Simulation summary

* tetragonal CuBiOSe (space group P4/nmm, #129): revPBE+D3 shear modulus (isotropic average) 39.2 GPa, isotropic Young's modulus 103 GPa, isotropic Poisson ratio ν 0.311, elastic modulus C11 156 GPa, elastic modulus C12 73.5 GPa, elastic modulus C13 68.1 GPa [experiment: Young's modulus 76.5 GPa (298 K), Poisson's ratio 0.25 (298 K)]